Computed values

α-cristobalite SiO$_{2}$(101) with 4.9 × 10¹⁴ OCH$_{3}$ cm⁻², etch step (*O)3Si(OCH3) + HF(g) + NH3(g) → (*O)2SiF(OCH3) + *OH + NH3(g) (HF breaking the Si-O back bond, with NH3 as the proton's relay), 1.63 nm² cell / HSE06-D3(BJ)//r²SCAN+rVV10 with a ωB97M-V cluster correction (remark: not checked against measurements) / energy change on co-adsorbing the two unreacted molecules (negative means bound) -0.99 eV / net energy change from isolated reactants to isolated products 0.46 eV / energy of the adsorbed products relative to the separated reactants -0.04 eV